Q: What does PBEsol at r²SCAN's lattice give for silicon at the gallium position next to magnesium at the gallium position in GaAs (charge 0, Cs symmetry)?
A: The average Si–As bond length (4 bonds of the defect Si, 64-site supercell, single k-point) is 2.394 Å and the average Mg–As bond length (4 bonds of the defect Mg, 64-site supercell, single k-point) is 2.538 Å.